We ran DFT (r2SCAN) on Pd6LaSi4 (space group P-6m2) and found that its bulk elastic modulus is 165 GPa.
When Pd6YLa (space group P4/mmm) is calculated with DFT (r2SCAN), the bulk elastic modulus is 127 GPa.